First-principles data

r2SCAN gives tetragonal AgCuZr4 (space group P4/mmm, no. 123) a D(E) averaged from about 0.2 eV below to about 0.2 eV above E_F of 0.600 states/eV per atom, a polarization-averaged intraband plasma energy of 3.141 eV, an intraband plasma energy for polarisation parallel to the basal plane of 3.292 eV, a Drude ħω_p (c-axis component) of 2.813 eV, a ρ × λ (directional average) of 20.54 10⁻¹⁶ Ω m² and a basal-plane resistivity scaling figure of merit (ρ_0λ) of 17.64 10⁻¹⁶ Ω m².
r2SCAN gives rhombohedral Al3InP2Sb2 (space group R3m, no. 160) (+1.5% biaxial strain parallel to (0001)) a lowest ω_opt(Γ) (< 0 if imaginary) of 45.50 cm^-1.
r2SCAN predicts that Sr2BaCd (space group P4mm) has a D(E) averaged from about 0.2 eV below to about 0.2 eV above E_F of 1.010 states/eV per atom and a mean Fermi speed of 3.074 10⁵ m/s.
r²SCAN+SOC gives hexagonal BP2Ru3Ti3 (space group P-62m, no. 189) (in the unit cell of Sc3Ru3BP2) a D(E) averaged from about 0.2 eV below to about 0.2 eV above E_F of 0.920 states/eV per atom.
PBEsol predicts that orthorhombic As2AuBa (space group Cmcm, no. 63) has an E_form of -0.70 eV atom⁻¹.
r2SCAN gives tetragonal AlInN5Sc3 (space group I4mm, no. 107) an E_form of -1.48 eV atom⁻¹.
PBEsol gives orthorhombic C2HfN2Nb3 (space group Pmmm, no. 47) a D(E) averaged from about 0.2 eV below to about 0.2 eV above E_F of 0.382 states/eV per atom, a Voigt–Reuss–Hill shear modulus of 181.5 GPa, a Hill-averaged Young's modulus of 452.7 GPa, a ν_H of 0.247, a longitudinal sound speed in the polycrystalline material of 7.508 km/s and a polycrystalline transverse sound velocity of 4.350 km/s.
PET-OMat-S (machine-learned potential) predicts that trigonal Ge2PbSi5 (space group P3m1, no. 156) has a lowest ω_opt(Γ) (< 0 if imaginary) of 35.08 cm^-1.
HSE06+BSE predicts that monoclinic BaBr2O2SrZn (space group Cm, no. 8) has a refractive index n at 589 nm with electron-hole interaction of 2.067.
r2SCAN predicts that In4NAs3 (space group P3m1) (at 4.5 GPa) has an a of 4.036 angstrom, a length of lattice vector c of 13.37 angstrom, a theoretical density of 6.147 g/cc, an average distance from each atom to its closest neighbor of 2.419 angstrom, a shortest In nearest-neighbour distance of 2.143 angstrom and a longest In–neighbour distance in the first coordination sphere of 2.594 angstrom.
PBEsol on HSE06 bands + SOC predicts that trigonal MgN2Zn2 (space group P-3m1, no. 164) has a 300 K electron mobility averaged over x, y and z of 769.8 cm²/(V s), a μ_e,ab (300 K) of 740.2 cm²/(V s), a c-axis electron mobility at 300 K of 828.8 cm²/(V s), an electron mobility (strain-plane average, 300 K) of 740.2 cm²/(V s) and an electron mobility perpendicular to the strained plane at 300 K of 828.8 cm²/(V s).
MACE-MPA-0 (machine-learned potential) gives hexagonal CHfSnZr (space group P63mc, no. 186) an E_form of -0.83 eV atom⁻¹.